Simulation summary

(100)-oriented In3P2As surface (#44), 6.3 Å film; r2SCAN; ionization potential: 5.32 eV
HfO2 (P42/nmc), (100) surface, 10.8 Å film; PBEsol; ionization potential: 5.95 eV